Simulation summary

Formula & Symmetry & Functional & Result \\
\hline
ScRu$_{3}$Al$_{2}$ & Cmmm & r2SCAN meta-GGA & saturation magnetization 0.063 T; P(E$_{F}$) -12 % \\
W4PCl11 & P1 & r2SCAN+U+rVV10 & maximum sphere-projected spin moment 1.76 Bohr magnetons \\